When a (10-11) slab of MnNi4Ga3 [R-3m] (Mn termination above Ni) is calculated with r²SCAN, the work function Φ is 3.97 eV.
We ran r²SCAN on a (10-10) slab of ErMgPd [P-62m] (Er termination above Pd) and found that its work function Φ is 3.21 eV.
When a (01-12) slab of Ba2CoRhGa6 [R-3m] (2 Ga termination above CoRh) is calculated with r²SCAN, the work function Φ is 4.51 eV.
When a (0001) slab of Y2CoRu3 [R-3m] (Co termination above Y) is calculated with r²SCAN, the work function Φ is 3.36 eV.
When a (11-1) slab of NiPtSi2 [P21/m] (Ni termination above Si) is calculated with r²SCAN, the work function Φ is 4.90 eV.
We ran r²SCAN on the (100) surface of Ca3Ga5 [Cmcm] (ending in Ca3Ga5 over Ca3Ga5) and found that its work function Φ is 3.52 eV.
We ran r²SCAN on a (10-10) slab of TaMn2 [P63/mmc] (Mn termination above 2 Ta) and found that its work function Φ is 4.19 eV.
When a (011) slab of LaNi2Al5 [Immm] (La termination above Al) is calculated with r²SCAN, the work function Φ is 2.40 eV.
When a (0001) slab of PrNi4B [P6/mmm] (PrNi2 termination above 3 Ni) is calculated with r²SCAN, the work function Φ is 3.61 eV.
We ran r²SCAN on a (10-11) slab of Ti2CN [R-3m] (half a plane of Ti termination above C) and found that its work function Φ is 2.67 eV.
We ran r2SCAN+rVV10 on a (101) slab of BaMnSb2 [I4/mmm] (Sb termination above Mn) and found that its work function Φ is 3.37 eV.
We ran r²SCAN on a (001) slab of Ba2Pd2Ga3 [C2/m] (Ga termination above Ba) and found that its work function Φ is 2.65 eV.